Computed values

DFT (r2SCAN) gives intermetallic HfCu2 (P6/mmm, no. 191) a formation energy from the elements of -0.1 eV per atom.

DFT (LDA) gives the magnesium molybdenum oxide MgMo2O4 (Fd-3m, no. 227) (P = 12 GPa) a near-Fermi-level density of states (DOS, window half-width ≈ 0.4 eV) of 0.430 states/eV per atom.